DFT results

Within HSE06, a Si dangling bond (backed by two Si and one O) with added S near the interface of SiO2 on Si0.75Ge0.25(001) strained to Si (0.8 Å deep in Si₀.₇₅Ge₀.₂₅, measured from interface 2) (remark: one site in one model; shallow levels aren't counted; a lower structure may be missing; the passivant also bonds to other atoms) is found to have a stable charge state at the VBM of Si₀.₇₅Ge₀.₂₅ of 1 e and a stable charge q at the Si₀.₇₅Ge₀.₂₅ conduction-band edge Fermi level position of -1 e.

S on Si's site near the interface of pseudomorphic Si0.75Ge0.25 on Si(001) (3.3 Å into the Si0.75Ge0.25 from interface 1) was studied in HSE06 (remark: one site in one model; shallow levels aren't counted), where its stable charge state at the VBM of Si₀.₇₅Ge₀.₂₅ equals 2 e and its stable charge q at the Si₀.₇₅Ge₀.₂₅ conduction-band edge Fermi level position equals 0.00 e.

Au on Si's site near the interface of HfO2/SiO2 on Si0.75Ge0.25(001) strained to Si (3.0 Å into the Si0.75Ge0.25 from interface 1, the upper (001) face of Si0.75Ge0.25 against SiO2) was studied in r2SCAN (remark: one site in one model; shallow levels aren't counted), where its stable charge state at the VBM of Si₀.₇₅Ge₀.₂₅ equals 0.00 e and its stable charge q at the Si₀.₇₅Ge₀.₂₅ conduction-band edge Fermi level position equals -1 e.